First-principles data

Crystal; Case; Method; Remark; Result
oxygen vacancy near the a-HfO₂/a-Al₂O₃ interface; site with 1 Al and 2 Hf neighbors in amorphous Al₂O₃, 0.1 Å away from interface 1; TASK; "one site in one model; the defect moves or rebonds away from this site; a lower structure may be missing; the same calculation in HSE06 missed its lab check"; transition level above valence band of amorphous HfO2 (+2/-1) 4.59 eV
O vacancy with added Cl near the amorphous HfO₂/amorphous SiO₂ interface; d_int = 5.5 Å (in a-HfO₂, from interface #1); HSE06; "one site in one model; the glass itself may hold the carrier; includes a wider rearrangement of the stack; this method missed its lab check"; transition level above valence band of amorphous HfO2 (+3/+1) 0.82 eV